Simulation summary

RaSbO₂Br (Cmcm) by r²SCAN -> absolute value of eQV_zz/h at the bromine nucleus 18.3 MHz, highest-frequency Br NQR line 10.1 MHz
Ca₂MgZn₃Si₄ (P4̄m2) by r²SCAN -> absolute value of eQV_zz/h at the magnesium nucleus 4.30 MHz, highest-frequency Mg NQR line 1.29 MHz
ZrMo₆S₈ (R3̄) by r²SCAN -> absolute value of eQV_zz/h at the molybdenum nucleus 2.34 MHz, highest-frequency Mo NQR line 0.682 MHz
Ag₂InGaTe₂Se₂ (C2) by r2SCAN+rVV10 -> absolute value of eQV_zz/h at the gallium nucleus 1.53 MHz, highest-frequency Ga NQR line 0.839 MHz, tellurium electric field gradient (Vzz) -25.3 ×10²¹ V/m², EFG asymmetry parameter η at the Te site 0.90, selenium electric field gradient (Vzz) -18.8 ×10²¹ V/m², EFG asymmetry parameter η at the Se site 0.62
CaLa2Y3Te6 (C2/m) by r2SCAN+rVV10 -> absolute value of eQV_zz/h at the lanthanum nucleus 2.87 MHz, highest-frequency La NQR line 0.615 MHz
LaMg₄Rh₂ (P4₂/mnm) by r²SCAN -> absolute value of eQV_zz/h at the magnesium nucleus 8.57 MHz, highest-frequency Mg NQR line 2.32 MHz, rhodium electric field gradient (Vzz) -9.04 ×10²¹ V/m², EFG asymmetry parameter η at the Rh site 0.19
ScNbAs₂ (R3m) by r²SCAN -> absolute value of eQV_zz/h at the niobium nucleus 34.2 MHz, highest-frequency Nb NQR line 5.70 MHz
Nb2CrMn5B2 (P4/mbm) by r²SCAN -> absolute value of eQV_zz/h at the chromium nucleus 0.641 MHz, highest-frequency Cr NQR line 0.321 MHz, boron electric field gradient (Vzz) -0.39 ×10²¹ V/m², EFG asymmetry parameter η at the B site 0.10, absolute value of eQV_zz/h at the boron nucleus 0.386 MHz, highest-frequency B NQR line 0.193 MHz
h-ZrRuP by r²SCAN -> absolute value of eQV_zz/h at the ruthenium nucleus 41.4 MHz, highest-frequency Ru NQR line 11.7 MHz
ReAlSi (P4/nmm) by r²SCAN -> absolute value of eQV_zz/h at the aluminum nucleus 4.17 MHz, highest-frequency Al NQR line 1.25 MHz, silicon electric field gradient (Vzz) -1.98 ×10²¹ V/m², EFG asymmetry parameter η at the Si site 0.00
Pd₄Au₃Sb (I4/mmm) by r²SCAN -> absolute value of eQV_zz/h at the antimony nucleus 82.9 MHz, highest-frequency Sb NQR line 24.9 MHz
ScZrTi₂N₄ (P2/m) by r²SCAN -> absolute value of eQV_zz/h at the zirconium nucleus 3.40 MHz, highest-frequency Zr NQR line 0.949 MHz
ZrNiBC (P4/nmm) by r²SCAN -> absolute value of eQV_zz/h at the nickel nucleus 11.2 MHz, highest-frequency Ni NQR line 5.60 MHz, boron electric field gradient (Vzz) -1.42 ×10²¹ V/m², EFG asymmetry parameter η at the B site 0.00, absolute value of eQV_zz/h at the boron nucleus 1.40 MHz, highest-frequency B NQR line 0.698 MHz
C₁₃H₁₄Cl₂N₄OZn (P2/c) by r2SCAN+rVV10 -> absolute value of eQV_zz/h at the oxygen nucleus 7.58 MHz, highest-frequency O NQR line 2.04 MHz, chlorine electric field gradient (Vzz) 11.5 ×10²¹ V/m², EFG asymmetry parameter η at the Cl site 0.10, absolute value of eQV_zz/h at the chlorine nucleus 22.6 MHz, highest-frequency Cl NQR line 11.3 MHz
CsAgHfCl₆ (P3̄1c) by r2SCAN+rVV10 -> absolute value of eQV_zz/h at the chlorine nucleus 11.3 MHz, highest-frequency Cl NQR line 6.08 MHz
BaCa₂CdS₄ (Cmcm) by r2SCAN+rVV10 -> absolute value of eQV_zz/h at the calcium nucleus 1.62 MHz, highest-frequency Ca NQR line 0.346 MHz, cadmium electric field gradient (Vzz) 0.99 ×10²¹ V/m², EFG asymmetry parameter η at the Cd site 0.58